## trigonal SnInKCl₆ [P312]
r²SCAN with spin–orbit coupling results
spin-splitting energy ΔE (VB): 9 meV
conduction band spin-splitting energy: 0.00 meV

## monoclinic C₁₆H₁₃BrOS [Cc]
r²SCAN with spin–orbit coupling results
spin-splitting energy ΔE (VB): 0.00 meV
conduction band spin-splitting energy: 0.00 meV

## orthorhombic SnTlPS₄ [Pna2₁]
r²SCAN with spin–orbit coupling results
spin-splitting energy ΔE (VB): 0.00 meV
conduction band spin-splitting energy: 0.00 meV

## orthorhombic S₂Cl₂ [Fdd2]
r²SCAN with spin–orbit coupling results
spin-splitting energy ΔE (VB): 0.00 meV
conduction band spin-splitting energy: 2 meV